Within PET-OMat-S (machine-learned potential), Ta<sub>2</sub>NbP<sub>3</sub> (10-10) in #189 (4.9 Å thick film) is found to have a surface energy of 2.15 J/m2.
As measured, Al (Fm-3m) has a mean surface energy of 1.1 J/m² (300 K, approximate). Al (1 1 1) (7.0 Å thick film) was studied in PBE, where its surface energy equals 0.78 J/m2.